{"formula": "Eu(SeO3)Cl", "sg": "Pnma, orthorhombic", "xc": "DFT (r2SCAN)", "B0 [GPa]": 39}
{"formula": "Zn2PaNpO8", "sg": "C2/m, monoclinic", "xc": "DFT (r2SCAN)", "principal EFG component Vzz at the Np site [×10²¹ V/m²]": -116, "asymmetry parameter of the electric field gradient at Np": 0.60}
{"formula": "Ba3Y4O9", "sg": "R32, rhombohedral", "xc": "DFT (r2SCAN)", "B0 [GPa]": 110}
{"formula": "ZrTi2Ni4As4", "sg": "Pm", "xc": "DFT (r2SCAN)", "principal EFG component Vzz at the Zr site [×10²¹ V/m²]": -5.53, "asymmetry parameter of the electric field gradient at Zr": 0.95, "abs(CQ) for Zr [MHz]": 23.5, "frequency of the uppermost Zr NQR line [MHz]": 6.28}
{"formula": "CaLaB12", "sg": "P4/mmm, tetragonal", "xc": "DFT (r2SCAN)", "DOS at EF [per eV per atom]": 0.077}
{"formula": "C12H16N2O4S", "sg": "C2, monoclinic", "xc": "hybrid DFT (HSE06)", "calculated electronic band gap [eV]": 5.0}
{"formula": "Ti4Ni3Ru", "sg": "P4/mmm, tetragonal", "xc": "DFT (r2SCAN)", "log-log slope of magnetic moment versus volume": 2.03, "modulus of hydrostatic compression [GPa]": 181}
{"formula": "Mo3NiPtN", "sg": "P213, cubic", "xc": "DFT (r2SCAN)", "occupation n_4d per Mo atom": 5.0, "centre of gravity of the occupied Mo 4d states with respect to the Fermi energy [eV]": -3.13, "occupation n_3d per Ni atom": 8.8, "centre of gravity of the occupied Ni 3d states with respect to the Fermi energy [eV]": -1.93, "occupation n_5d per Pt atom": 8.8, "centre of gravity of the occupied Pt 5d states with respect to the Fermi energy [eV]": -4.27}
{"formula": "La2SnI2", "sg": "P-3m1, trigonal", "xc": "r2SCAN + spin-orbit coupling", "VB spin splitting [meV]": 0.00, "linear-in-k valence-band spin-splitting parameter [eV Å]": 0.00, "spin splitting ΔCB [meV]": 0.00, "spin-splitting coefficient αCB [eV Å]": 0.00}
{"formula": "Dy4Ni2InGe4", "sg": "C2/m, monoclinic", "xc": "DFT (r2SCAN)", "G [GPa]": 62.1, "tensile modulus [GPa]": 154, "transverse contraction ratio": 0.24, "mass density [g/cm3]": 9.02, "modulus of hydrostatic compression [GPa]": 97.2, "universal anisotropy factor AU": 0.28}
{"formula": "Sr2MnSbO6", "sg": "I4/m, tetragonal", "xc": "r2SCAN+U", "energy separation between the spin-up and spin-down valence band maxima [eV]": 1.21, "onset of opposite-spin states above the bottom of the conduction band [eV]": 1.35}
{"formula": "RbInThBr6", "sg": "P-31c, trigonal", "xc": "r2SCAN+rVV10", "occupation n_5f per Th atom": 0.6, "thorium 5f band centre (filled states only, valence band top at zero) [eV]": -1.74, "occupation n_4p per Br atom": 5.4, "bromine 4p band centre (filled states only, valence band top at zero) [eV]": -2.05}